{"formula": "Ge3SiO8", "sg": "P2", "case": "-1% biaxial strain in the (001) plane", "xc": "r2SCAN meta-GGA", "lattice constant a [Å]": 4.211, "lattice constant b [Å]": 5.210, "lattice constant c [Å]": 4.737, "density [g/cm³]": 5.976, "mean distance to the nearest neighbour [Å]": 1.813, "shortest distance from Ge to its first shell of neighbours [Å]": 1.841}